First-principles data

1. platinum dioxide (100) [Pnnm]/SiC2N4(100) [Pn-3m] heterointerface, lattice match 2: r2SCAN+rVV10 with HSE06 band edges valence band offset Ev(PtO2) − Ev(SiC2N4) 0.0592 eV, conduction band offset Ec(PtO2) − Ec(SiC2N4) -3.39 eV